First-principles data

crystal & space group & system & functional & remark & E_em for electron capture at q = 0 (vertical, if radiative) [eV] \\
\hline
monoclinic HfO2 & P21/c & La on Hf's site, net spin 1 μB at charge 0 and 0 μB at charge -1 & DD-r2SCAN & such values missed their lab check & 3.74 \\